{"formula": "HfZrO4", "sg": "Pc", "case": "La on Hf's site next to a vacancy of O, polar orthorhombic phase, Hf and Zr in alternate (001) planes, charge -2, spin 1/2, on the O site with 2 Hf and 1 Zr at a mean 2.11 Å, about C1 symmetry, nucleus: Zr with 7 O at 2.04 to 2.33 Å, 6.19 Å from the atom with the most spin", "xc": "r2SCAN on HSE06 geometries", "remark": "not checked against measurements", "⁹¹Zr nuclear quadrupole coupling constant (NQCC) [MHz]": 36.0}
{"formula": "monoclinic zirconium dioxide", "case": "niobium–vacancy defect pair (NbZr–VO), charge -2, spin 1/2, on the O site with 4 Zr at a mean 2.21 Å, about C1 symmetry, nucleus: Zr with 6 O at 2.02 to 2.35 Å, 3.13 Å from the atom with the most spin", "xc": "DD-PBE0 on HSE06 geometries", "remark": "not checked against measurements; the sign means little, as η is near 1", "⁹¹Zr nuclear quadrupole coupling constant (NQCC) [MHz]": 21.4}
{"formula": "cubic yttria", "sg": "No. 206", "case": "calcium–zirconium defect pair (CaY–ZrY), charge -1, spin 1/2, on the Y site with 6 O at a mean 2.28 Å and the Y site with 6 O at a mean 2.28 Å, about C1 symmetry, nucleus: Zr with 6 O at 2.14 to 2.29 Å, part of the defect and with the most spin", "xc": "DD-PBE0 on HSE06 geometries", "remark": "not checked against measurements", "⁹¹Zr nuclear quadrupole coupling constant (NQCC) [MHz]": -24.7}
{"formula": "ZrSiO4", "sg": "I41/amd", "case": "vacancy of O next to interstitial H, charge -2, spin 1/2, about C1 symmetry, nucleus: Zr with 1 H at 2.02 Å and 7 O at 2.11 to 2.33 Å, 3.15 Å from the atom with the most spin", "xc": "DD-PBE0 on HSE06 geometries", "remark": "not checked against measurements", "⁹¹Zr nuclear quadrupole coupling constant (NQCC) [MHz]": 22.5}
{"formula": "2H-aluminum nitride", "case": "zirconium–zirconium defect pair (ZrAl–ZrAl), charge +1, spin 1/2, about Cs symmetry, nucleus: Zr with 4 N at 2.04 to 2.09 Å, part of the defect and with the most spin, mean of 2 alike", "xc": "DD-PBE0 on HSE06 geometries", "remark": "not checked against measurements", "⁹¹Zr nuclear quadrupole coupling constant (NQCC) [MHz]": 35.6}
{"formula": "polar orthorhombic hafnia", "sg": "No. 29", "case": "zirconium–vacancy defect pair (ZrHf–VO), charge -1, spin 1/2, on the O site with 4 Hf at a mean 2.18 Å, about C1 symmetry, nucleus: Zr with 6 O at 2.10 to 2.42 Å, part of the defect and with the most spin", "xc": "r2SCAN on HSE06 geometries", "remark": "not checked against measurements; the electron may be partly the host's own; the sign means little, as η is near 1", "⁹¹Zr nuclear quadrupole coupling constant (NQCC) [MHz]": 16.7}
{"formula": "α-quartz silicon dioxide", "sg": "No. 154", "case": "zirconium–copper defect pair (Zr_{Si}–Cu_{i}), charge 0, spin 1/2, about C1 symmetry, nucleus: Zr with 4 O at 1.93 to 2.00 Å and 1 Cu at 2.61 Å, part of the defect, 2.61 Å from the atom with the most spin", "xc": "DD-PBE0 on HSE06 geometries", "remark": "not checked against measurements; this charge is never the stable one", "⁹¹Zr nuclear quadrupole coupling constant (NQCC) [MHz]": 32.7}